Relaxed structures from a DFT study of Cu on Si's site at the Frank partial of interstitial type in Si (Fd-3m)

They can include metastable forms and reference structures, such as a clean host or a free molecule. Learned potentials proposed many of the starting structures, and made any amorphous part.

The defect in the dipole's cell (CuSi623, charge +1), relaxed in r2SCAN:
624
Lattice="20.0514 -20.3168 -0.0005 20.2121 20.3168 -0.0013 0 0 15.3992" pbc="T T T"
Si 25.363 -12.392 0.017
Si 25.378 -10.048 0.05
Si 18.657 -9.752 0.018
Si 14.124 -9.165 0.008
Si 20.905 -9.006 0.035
Si 14.139 -6.772 0.043
Si 30.054 6.442 0.002
Si 25.578 6.778 0.036
Si 18.799 9.028 0.036
Si 25.589 9.172 0.001
Si 21.049 9.774 0.015
Si 14.331 12.407 0.018
Si 16.6 12.996 0.006
Si 27.662 -9.52 0.09
Si 27.658 -7.137 0.097
Si 20.927 -6.656 0.071
Si 29.921 -6.561 0.101
Si 23.205 -5.97 0.085
Si 16.374 -5.896 0.064
Si 29.943 -4.166 0.114
Si 23.247 -3.596 0.119
Si 16.387 -3.515 0.112
Si 25.531 -2.886 0.131
Si 11.801 -2.812 0.119
Si 18.667 -2.735 0.118
Si 21.049 2.753 0.117
Si 27.92 2.801 0.085
Si 23.332 3.53 0.105
Si 16.458 3.606 0.131
Si 23.34 5.911 0.059
Si 16.5 5.983 0.092
Si 9.781 6.561 0.124
Si 18.778 6.675 0.071
Si 12.045 7.144 0.11
Si 12.04 9.527 0.09
Si 14.323 10.062 0.053
Si 25.475 -0.469 0.212
Si 18.721 -0.363 0.182
Si 21 0.381 0.176
Si 14.17 2.896 0.16
Si 9.761 4.164 0.172
Si 27.715 0.32 0.269
Si 14.178 0.475 0.273
Si 11.916 -0.295 0.424
Si 8.294 -1.341 1.474
Cu 30.875 0.997 1.456
Si 6.005 -1.138 1.604
Si 33.446 -0.926 1.746
Si 5.945 1.124 1.66
Si 33.231 1.421 1.726
Si 3.834 1.957 1.746
Si 37.78 1.993 1.744
Si 22.072 18.351 1.74
Si 19.719 -19.139 1.761
Si 17.57 -15.982 1.849
Si 6.386 -4.774 1.841
Si 8.503 -3.637 1.84
Si 35.634 -1.8 1.791
Si 22.123 16.009 1.839
Si 19.925 19.168 1.766
Si 24.121 -16.061 1.873
Si 19.766 -15.194 1.863
Si 26.446 -13.252 1.941
Si 13.103 -13.178 1.882
Si 19.765 -12.861 1.902
Si 15.287 -12.217 1.897
Si 22.002 -12.133 1.92
Si 15.286 -9.862 1.93
Si 10.817 -9.58 1.894
Si 17.514 -9.009 1.947
Si 10.861 -7.197 1.889
Si 33.309 -4.723 1.886
Si 35.57 -4.143 1.877
Si 31.428 3.423 1.879
Si 6.366 4.739 1.898
Si 33.384 4.816 1.855
Si 28.871 7.173 1.885
Si 22.199 9.033 1.941
Si 28.908 9.565 1.889
Si 24.429 9.885 1.921
Si 17.7 12.168 1.918
Si 24.433 12.243 1.886
Si 19.935 12.892 1.898
Si 26.618 13.215 1.866
Si 13.244 13.266 1.941
Si 19.926 15.224 1.858
Si 28.743 -10.44 2.019
Si 22.026 -9.795 1.957
Si 24.305 -9.164 1.976
Si 30.996 -7.49 2.018
Si 24.333 -6.794 2.004
Si 17.527 -6.648 1.985
Si 26.622 -6.167 2.022
Si 12.982 -6.031 1.971
Si 19.79 -5.875 2
Si 26.681 -3.74 2.042
Si 12.97 -3.593 2.034
Si 19.822 -3.512 2.038
Si 22.113 -2.785 2.049
Si 15.232 -2.733 2.044
Si 24.499 2.746 2.034
Si 19.893 3.533 2.037
Si 26.769 3.592 2.011
Si 19.923 5.898 1.998
Si 26.742 6.03 1.96
Si 13.111 6.209 2.038
Si 22.186 6.67 1.978
Si 15.391 6.83 2.013
Si 8.698 7.496 2.034
Si 15.411 9.194 1.979
Si 17.684 9.829 1.956
Si 10.956 10.446 2.017
Si 28.986 -3.079 2.053
Si 29.001 -0.559 2.144
Si 22.148 -0.41 2.11
Si 24.425 0.35 2.148
Si 17.578 0.425 2.113
Si 17.603 2.801 2.058
Si 10.795 3.156 2.132
Si 13.074 3.801 2.075
Si 15.309 -0.338 2.17
Si 10.875 0.718 2.424
Si 8.821 -0.07 3.336
Si 5.025 -1.93 3.55
Si 30.863 0.138 3.6
Si 36.753 1.192 3.645
Si 7.146 1.595 3.58
Si 34.587 1.975 3.56
Si 20.741 -18.337 3.688
Si 32.452 -1.606 3.749
Si 2.869 -1.158 3.654
Si 36.798 -1.118 3.672
Si 2.829 1.155 3.669
Si 18.89 18.366 3.678
Si 20.837 -15.996 3.783
Si 23.055 -15.26 3.801
Si 16.501 -15.207 3.789
Si 16.449 -12.887 3.82
Si 23.086 -12.945 3.841
Si 18.661 -12.085 3.832
Si 11.965 -10.227 3.822
Si 9.71 -6.544 3.803
Si 5.18 -4.22 3.756
Si 9.728 -4.152 3.788
Si 32.25 -3.906 3.835
Si 7.447 3.879 3.819
Si 30.09 4.082 3.764
Si 34.548 4.265 3.791
Si 30.042 6.506 3.779
Si 32.142 7.724 3.807
Si 25.589 9.172 3.846
Si 27.753 10.232 3.811
Si 21.049 12.115 3.824
Si 27.792 12.601 3.793
Si 23.263 12.92 3.807
Si 16.604 12.989 3.829
Si 23.222 15.242 3.767
Si 16.619 15.313 3.781
Si 18.844 16.024 3.775
Si 25.365 -12.389 3.866
Si 25.38 -10.044 3.899
Si 18.663 -9.745 3.869
Si 27.664 -9.515 3.939
Si 14.127 -9.159 3.857
Si 20.913 -8.999 3.885
Si 27.657 -7.13 3.948
Si 14.14 -6.767 3.893
Si 20.937 -6.648 3.919
Si 29.915 -6.544 3.95
Si 23.22 -5.961 3.934
Si 16.376 -5.893 3.914
Si 27.972 2.832 3.941
Si 23.335 3.531 3.947
Si 23.341 5.912 3.904
Si 16.5 5.983 3.941
Si 18.778 6.675 3.919
Si 25.579 6.779 3.879
Si 18.799 9.028 3.882
Si 12.04 9.528 3.939
Si 21.049 9.774 3.862
Si 14.323 10.061 3.9
Si 14.333 12.405 3.864
Si 29.934 -4.137 3.979
Si 23.268 -3.585 3.965
Si 16.388 -3.513 3.961
Si 25.568 -2.888 3.982
Si 11.8 -2.812 3.968
Si 18.669 -2.733 3.966
Si 18.721 -0.362 4.029
Si 21.002 0.381 4.021
Si 21.052 2.754 3.962
Si 14.17 2.896 4.009
Si 16.457 3.607 3.979
Si 9.76 4.163 4.022
Si 9.78 6.561 3.974
Si 12.044 7.144 3.959
Si 25.633 -0.479 4.059
Si 14.176 0.475 4.122
Si 27.968 0.324 4.176
Si 11.912 -0.295 4.274
Si 8.291 -1.34 5.324
Si 6.003 -1.14 5.453
Si 5.941 1.122 5.509
Si 33.76 1.164 5.525
Si 31.493 1.448 5.462
Si 19.716 -19.141 5.602
Si 35.853 -1.943 5.617
Si 33.752 -1.099 5.599
Si 3.831 1.956 5.594
Si 37.778 1.996 5.587
Si 22.063 18.352 5.584
Si 19.911 19.164 5.604
Si 24.121 -16.062 5.723
Si 17.579 -15.982 5.708
Si 19.772 -15.196 5.716
Si 13.102 -13.174 5.737
Si 15.285 -12.21 5.749
Si 10.816 -9.574 5.744
Si 10.86 -7.194 5.739
Si 6.386 -4.774 5.689
Si 35.631 -4.242 5.73
Si 8.502 -3.636 5.689
Si 6.366 4.738 5.748
Si 33.345 4.824 5.719
Si 28.874 7.174 5.718
Si 28.908 9.567 5.727
Si 24.433 12.243 5.734
Si 19.937 12.89 5.745
Si 26.618 13.215 5.713
Si 19.928 15.221 5.703
Si 22.123 16.01 5.685
Si 26.446 -13.252 5.79
Si 19.765 -12.864 5.753
Si 21.999 -12.139 5.77
Si 15.287 -9.856 5.78
Si 22.02 -9.803 5.807
Si 24.295 -9.178 5.827
Si 17.516 -9.005 5.797
Si 17.53 -6.645 5.834
Si 12.981 -6.029 5.82
Si 19.795 -5.872 5.847
Si 33.341 -4.741 5.76
Si 31.226 3.724 5.751
Si 19.923 5.898 5.845
Si 26.741 6.041 5.805
Si 22.187 6.67 5.825
Si 22.2 9.033 5.789
Si 15.412 9.194 5.827
Si 17.684 9.833 5.801
Si 24.43 9.885 5.768
Si 17.699 12.173 5.758
Si 13.254 13.253 5.794
Si 28.744 -10.438 5.868
Si 31 -7.483 5.866
Si 24.316 -6.814 5.858
Si 26.597 -6.2 5.88
Si 26.638 -3.793 5.909
Si 12.969 -3.592 5.882
Si 19.828 -3.508 5.884
Si 22.122 -2.78 5.892
Si 15.231 -2.733 5.893
Si 22.177 -0.405 5.93
Si 17.604 2.802 5.905
Si 24.505 2.752 5.869
Si 19.894 3.534 5.882
Si 26.769 3.608 5.854
Si 13.073 3.8 5.925
Si 13.111 6.208 5.887
Si 15.392 6.83 5.862
Si 8.698 7.498 5.883
Si 10.957 10.45 5.864
Si 28.916 -3.149 5.952
Si 15.308 -0.337 6.018
Si 17.577 0.426 5.959
Si 24.469 0.355 5.961
Si 10.794 3.155 5.982
Si 28.862 -0.712 6.247
Si 10.868 0.717 6.276
Si 8.812 -0.07 7.189
Si 30.887 0.059 7.209
Si 5.022 -1.933 7.399
Si 7.133 1.592 7.435
Si 20.738 -18.341 7.537
Si 32.557 -1.59 7.509
Si 2.864 -1.161 7.501
Si 36.844 -1.135 7.542
Si 2.826 1.153 7.517
Si 36.835 1.178 7.53
Si 34.696 1.964 7.473
Si 18.927 18.357 7.549
Si 20.84 -16 7.635
Si 16.488 -15.209 7.636
Si 5.182 -4.225 7.607
Si 9.726 -4.15 7.638
Si 34.535 4.253 7.633
Si 27.792 12.6 7.64
Si 23.223 15.241 7.616
Si 18.862 16.014 7.632
Si 23.056 -15.264 7.652
Si 16.446 -12.89 7.67
Si 23.085 -12.949 7.692
Si 25.363 -12.393 7.716
Si 18.658 -12.088 7.682
Si 11.962 -10.22 7.674
Si 25.378 -10.049 7.75
Si 18.659 -9.749 7.719
Si 14.124 -9.154 7.707
Si 20.907 -9.003 7.735
Si 14.14 -6.764 7.742
Si 9.709 -6.542 7.654
Si 32.253 -3.879 7.673
Si 7.445 3.876 7.67
Si 29.964 4.192 7.671
Si 29.996 6.574 7.667
Si 25.577 6.783 7.728
Si 32.131 7.735 7.66
Si 18.8 9.03 7.73
Si 25.588 9.176 7.696
Si 21.051 9.774 7.712
Si 27.754 10.231 7.657
Si 21.051 12.115 7.673
Si 14.339 12.396 7.72
Si 23.265 12.918 7.656
Si 16.616 12.961 7.692
Si 16.648 15.274 7.656
Si 27.662 -9.522 7.79
Si 27.658 -7.14 7.801
Si 20.929 -6.653 7.77
Si 29.921 -6.559 7.809
Si 23.208 -5.967 7.785
Si 16.376 -5.892 7.762
Si 29.94 -4.163 7.847
Si 23.252 -3.591 7.819
Si 16.389 -3.512 7.809
Si 25.538 -2.885 7.839
Si 11.8 -2.812 7.818
Si 18.67 -2.732 7.812
Si 21.053 2.756 7.807
Si 27.907 2.831 7.805
Si 23.336 3.531 7.791
Si 16.458 3.607 7.828
Si 23.341 5.913 7.751
Si 16.501 5.983 7.79
Si 9.779 6.559 7.823
Si 18.779 6.677 7.767
Si 12.043 7.143 7.808
Si 12.04 9.526 7.787
Si 14.325 10.054 7.753
Si 25.534 -0.462 7.942
Si 18.73 -0.361 7.866
Si 21.015 0.383 7.852
Si 14.17 2.896 7.858
Si 9.758 4.161 7.872
Si 14.175 0.475 7.97
Si 11.913 -0.295 8.122
Si 27.788 0.312 8.076
Si 8.28 -1.343 9.176
Si 31.406 1.365 9.16
Si 5.99 -1.14 9.308
Si 33.686 1.156 9.348
Si 33.747 -1.104 9.435
Si 5.926 1.121 9.366
Si 22.081 18.349 9.444
Si 19.748 -19.144 9.474
Si 6.387 -4.782 9.544
Si 8.501 -3.639 9.542
Si 35.85 -1.943 9.469
Si 3.811 1.951 9.456
Si 37.821 1.991 9.468
Si 22.132 16.007 9.539
Si 19.936 19.162 9.471
Si 24.12 -16.068 9.574
Si 17.575 -15.984 9.552
Si 19.768 -15.198 9.565
Si 26.444 -13.256 9.64
Si 13.092 -13.195 9.578
Si 19.764 -12.867 9.603
Si 15.274 -12.219 9.595
Si 21.997 -12.142 9.62
Si 15.28 -9.864 9.629
Si 10.814 -9.568 9.597
Si 17.509 -9.011 9.646
Si 10.859 -7.19 9.59
Si 33.333 -4.736 9.599
Si 35.626 -4.243 9.576
Si 31.205 3.654 9.55
Si 6.364 4.735 9.598
Si 33.317 4.798 9.555
Si 28.841 7.22 9.597
Si 22.201 9.034 9.641
Si 28.893 9.594 9.595
Si 24.432 9.886 9.621
Si 17.707 12.157 9.62
Si 24.433 12.243 9.587
Si 19.941 12.885 9.598
Si 26.624 13.203 9.571
Si 13.253 13.256 9.642
Si 19.938 15.217 9.56
Si 28.743 -10.444 9.719
Si 22.016 -9.807 9.657
Si 24.29 -9.183 9.676
Si 31.002 -7.499 9.719
Si 24.309 -6.82 9.707
Si 17.523 -6.65 9.684
Si 26.588 -6.206 9.727
Si 12.981 -6.027 9.671
Si 19.785 -5.878 9.697
Si 12.97 -3.591 9.732
Si 19.816 -3.514 9.734
Si 22.102 -2.785 9.744
Si 15.233 -2.732 9.742
Si 24.474 2.75 9.73
Si 19.895 3.536 9.731
Si 26.733 3.61 9.718
Si 19.924 5.902 9.696
Si 26.725 6.047 9.662
Si 13.112 6.208 9.737
Si 22.189 6.671 9.676
Si 15.393 6.827 9.713
Si 8.696 7.493 9.733
Si 15.414 9.19 9.679
Si 17.688 9.822 9.657
Si 10.957 10.44 9.716
Si 26.622 -3.8 9.755
Si 28.898 -3.159 9.798
Si 22.125 -0.408 9.794
Si 17.581 0.426 9.801
Si 24.387 0.353 9.832
Si 17.605 2.803 9.753
Si 10.795 3.154 9.831
Si 13.074 3.8 9.774
Si 15.311 -0.337 9.863
Si 28.811 -0.721 10.069
Si 10.874 0.716 10.123
Si 8.818 -0.07 11.033
Si 30.853 0.069 10.983
Si 5.015 -1.932 11.26
Si 32.522 -1.583 11.334
Si 7.142 1.593 11.278
Si 34.641 1.952 11.302
Si 20.72 -18.344 11.425
Si 2.855 -1.162 11.372
Si 36.839 -1.132 11.392
Si 2.812 1.152 11.391
Si 36.792 1.18 11.373
Si 18.922 18.36 11.403
Si 20.837 -16.002 11.485
Si 23.053 -15.266 11.501
Si 16.478 -15.216 11.477
Si 23.081 -12.952 11.542
Si 16.44 -12.896 11.515
Si 18.652 -12.093 11.53
Si 11.961 -10.227 11.521
Si 9.711 -6.545 11.508
Si 5.18 -4.223 11.46
Si 9.727 -4.152 11.49
Si 32.244 -3.875 11.513
Si 7.446 3.878 11.519
Si 29.969 4.162 11.49
Si 34.524 4.244 11.467
Si 30.001 6.55 11.503
Si 32.129 7.726 11.501
Si 27.759 10.222 11.537
Si 21.05 12.115 11.53
Si 27.795 12.594 11.509
Si 23.264 12.919 11.511
Si 16.615 12.964 11.542
Si 23.222 15.242 11.474
Si 16.646 15.277 11.502
Si 18.859 16.017 11.48
Si 25.361 -12.396 11.566
Si 25.374 -10.053 11.599
Si 18.655 -9.753 11.567
Si 27.659 -9.526 11.639
Si 14.122 -9.158 11.556
Si 20.902 -9.008 11.584
Si 27.652 -7.146 11.649
Si 14.138 -6.767 11.592
Si 20.923 -6.658 11.619
Si 23.2 -5.974 11.634
Si 16.373 -5.894 11.613
Si 27.899 2.817 11.647
Si 23.338 5.915 11.608
Si 16.501 5.983 11.642
Si 18.78 6.676 11.622
Si 25.575 6.786 11.588
Si 18.8 9.03 11.589
Si 25.588 9.176 11.552
Si 12.041 9.523 11.639
Si 21.051 9.773 11.565
Si 14.325 10.055 11.601
Si 14.339 12.399 11.566
Si 29.916 -6.568 11.653
Si 29.931 -4.176 11.684
Si 23.238 -3.598 11.666
Si 16.386 -3.514 11.66
Si 25.521 -2.897 11.685
Si 11.802 -2.813 11.668
Si 18.664 -2.734 11.665
Si 18.709 -0.362 11.722
Si 20.98 0.383 11.711
Si 21.043 2.756 11.662
Si 14.172 2.897 11.708
Si 23.323 3.536 11.651
Si 16.46 3.606 11.679
Si 9.76 4.161 11.722
Si 9.78 6.559 11.674
Si 12.044 7.141 11.659
Si 25.497 -0.474 11.779
Si 14.181 0.475 11.819
Si 27.744 0.291 11.901
Si 11.917 -0.295 11.972
Si 8.294 -1.34 13.023
Si 31.344 1.323 12.958
Si 6.006 -1.139 13.154
Si 5.947 1.123 13.212
Si 33.627 1.163 13.192
Si 19.674 -19.141 13.348
Si 35.825 -1.931 13.313
Si 33.719 -1.096 13.267
Si 3.837 1.956 13.301
Si 37.721 1.987 13.347
Si 22.049 18.354 13.31
Si 19.891 19.164 13.345
Si 24.121 -16.062 13.424
Si 17.568 -15.989 13.394
Si 19.764 -15.203 13.411
Si 13.09 -13.201 13.42
Si 15.272 -12.223 13.442
Si 10.816 -9.583 13.449
Si 10.861 -7.2 13.442
Si 6.386 -4.773 13.394
Si 33.334 -4.731 13.434
Si 35.623 -4.233 13.418
Si 8.503 -3.636 13.391
Si 31.216 3.615 13.365
Si 6.366 4.738 13.448
Si 33.315 4.792 13.392
Si 24.433 12.243 13.439
Si 26.618 13.216 13.421
Si 19.925 15.224 13.415
Si 22.12 16.011 13.393
Si 26.446 -13.253 13.49
Si 19.757 -12.872 13.451
Si 21.991 -12.147 13.469
Si 15.28 -9.867 13.477
Si 22.01 -9.813 13.506
Si 24.284 -9.191 13.526
Si 17.509 -9.013 13.496
Si 17.523 -6.652 13.534
Si 12.981 -6.032 13.522
Si 19.786 -5.879 13.548
Si 19.922 5.897 13.549
Si 26.736 6.037 13.514
Si 22.186 6.67 13.531
Si 28.887 7.141 13.476
Si 22.199 9.033 13.494
Si 15.412 9.194 13.53
Si 28.915 9.543 13.465
Si 17.683 9.835 13.513
Si 24.429 9.885 13.474
Si 17.697 12.177 13.481
Si 19.935 12.892 13.452
Si 13.252 13.26 13.486
Si 28.744 -10.441 13.568
Si 31.003 -7.496 13.566
Si 24.299 -6.831 13.555
Si 26.575 -6.222 13.575
Si 26.599 -3.824 13.598
Si 12.97 -3.594 13.584
Si 19.816 -3.515 13.586
Si 28.865 -3.193 13.625
Si 22.103 -2.785 13.597
Si 15.232 -2.734 13.594
Si 22.111 -0.408 13.64
Si 24.478 2.749 13.581
Si 17.603 2.801 13.608
Si 19.892 3.533 13.587
Si 26.744 3.608 13.564
Si 13.076 3.801 13.625
Si 13.113 6.209 13.588
Si 15.393 6.83 13.564
Si 8.698 7.496 13.583
Si 10.958 10.442 13.565
Si 15.309 -0.338 13.719
Si 17.578 0.425 13.662
Si 24.366 0.355 13.67
Si 10.796 3.155 13.681
Si 28.762 -0.774 13.844
Si 10.877 0.717 13.973
Si 30.738 0.023 14.764
Si 8.823 -0.07 14.885
Si 5.027 -1.93 15.101
Si 32.446 -1.568 15.141
Si 7.149 1.595 15.13
Si 20.742 -18.338 15.245
Si 2.872 -1.158 15.209
Si 2.83 1.155 15.222
Si 34.464 1.956 15.212
Si 20.835 -15.997 15.333
Si 16.491 -15.216 15.322
Si 5.179 -4.22 15.308
Si 9.728 -4.152 15.338
Si 32.252 -3.866 15.346
Si 36.751 -1.119 15.271
Si 36.66 1.19 15.268
Si 34.534 4.258 15.303
Si 27.792 12.6 15.347
Si 23.221 15.242 15.32
Si 18.84 16.028 15.336
Si 18.855 18.373 15.278
Si 23.053 -15.261 15.351
Si 16.439 -12.895 15.363
Si 23.084 -12.947 15.391
Si 18.652 -12.092 15.38
Si 11.964 -10.241 15.373
Si 9.71 -6.544 15.355
Si 7.448 3.88 15.369
Si 30.089 3.975 15.393
Si 32.136 7.703 15.355
Si 27.753 10.23 15.37
Si 21.049 12.116 15.377
Si 23.263 12.92 15.359
Si 16.616 15.321 15.372
